{"formula": "CdPbTe2", "sg": "P4/mmm", "xc": "r²SCAN", "volume [A^3/atom]": 31.5}
{"formula": "ordered Cd0.5Zn0.5Te", "sg": "Pm", "xc": "r²SCAN", "volume [A^3/atom]": 31.8}